Calculated properties

We ran ωB97M-V/C-PCM//B3LYP-D4 on the aqueous cleavage of the Ge-O bond of Ge(OH)3-OSiH3 (a cluster model of SiGe's oxide) by NH2OH (by its O) (3 extra explicit H2O, [etchant] = 1 M, associative pathway) (remark: this method missed its lab check) and found that its reactant-complex free energy at 25 °C, referenced to the free reactants is 25.2 kJ/mol, its G(TS1) − G(separated reactants) for Ge–O formation at 25 °C is 39.1 kJ/mol, its Gibbs free energy of the intermediate (adduct) relative to the separated reactants at 25 °C is 9.8 kJ/mol, its ΔG‡ of the second TS (Ge–O scission with H transfer, 25 °C) measured from the separated reactants is 67.2 kJ/mol and its G(product complex) − G(separated reactants) at 25 °C is 30.9 kJ/mol.

When Hf0.5Zr0.5O2:Sc (6.25 cat%) in the monoclinic P21/c phase with compensating V_O on 1.56% of sites (in-plane cell vectors of the polar phase's (001) plane scaled by +2% biaxial strain, own orientation of lowest energy, one special quasi-random Hf15Zr15Sc2O63 cell) is calculated with HSE06 on r²SCAN+rVV10 geometries (remark: not checked against measurements), the energy referenced to the polar Pca21 film is -96.6 meV per formula unit.

We ran LAK on r²SCAN geometries on an O atom (bonded to 3 Ga; 3.23 Å from the defect) at interstitial H (charge +1; as a hydroxyl; nearest metals Ga at 2.5 Å, Ga at 2.7 Å, Ga at 2.8 Å, Ga at 2.8 Å and Ga at 2.8 Å) in amorphous Ga2O3 (remark: such values missed their lab check; a learned potential made the glass) and found that its ¹⁷O quadrupole coupling constant (C_Q) is 6.21 MHz.

When the gas-phase dissociation Ti(NH2)(NMe2)2⁺ → Ti(NH2)(NMe2)⁺ + NMe2 is calculated with ωB97M-V//ωB97X-D3(BJ) (remark: not checked against measurements), the fragmentation energy at 0 K is 3.58 eV.

We ran DFT (r2SCAN) on an O atom (bonded to 2 In and 1 Zn; 3.38 Å from the defect) at an O vacancy (charge +2; the missing O was bonded to 3 In and 1 Zn; nearest metals Zn at 2.1 Å, In at 2.2 Å, In at 2.5 Å, In at 2.7 Å and Zn at 3.4 Å) in amorphous oxide of In and Zn in the atomic ratio 1:1 (remark: such values missed their lab check; a learned potential made the glass) and found that its ¹⁷O quadrupole coupling constant (C_Q) is 5.43 MHz and its quadrupolar asymmetry parameter ηQ is 0.61.

We ran DFT (r2SCAN) on S segregant at the Σ11 (113)[1-10] STGB in fcc Ir (Ir-site substitution, d = 1.1 Å from the GB plane, GB area per solute 0.86 nm²) (remark: this method missed its lab check) and found that its solute segregation energy, referenced to a substitutional site in bulk Ir (negative values favour segregation) is -0.90 eV.

We ran a collision-limit estimate on r²SCAN-D4//PBE0-D3(BJ) on the gas-phase reaction GaH2(CF3) → GaH(CF3) + H (remark: not checked against measurements) and found that its log10 of an upper bound on the high-pressure rate constant in s⁻¹ at 200 °C is -19.3, its log10 of an upper bound on the high-pressure rate constant in s⁻¹ at 300 °C is -13.0 and its log10 of an upper bound on the high-pressure rate constant in s⁻¹ at 400 °C is -8.6.

We ran PBE0-D3(BJ)//ωB97X-D3(BJ) on the unimolecular decomposition of CH2FCF3(g) to CF3CHF(g) and H(g) (parent molecule: 1,1,1,2-tetrafluoroethane) (remark: not checked against measurements) and found that its bond strength (BDE, 0 K) is 4.13 eV.